First-principles data

compound  case  functional  remark  energy relative to the free gas (at the transition state for passing through) [eV]
one NH3 molecule on free-standing monolayer h-BN with a ten-atom hole (two fused rings) whose 8 rim atoms each carry one H  the relaxed defect's two sides differ, and one is called the upper  RPBE-D3(0) on r²SCAN+rVV10 geometries  r2SCAN+rVV10 missed its lab check on the few such cases measured; a lower path may be missing; partly strain, at r2SCAN+rVV10's lattice constant; only a gas that has settled in a well meets a barrier  -0.22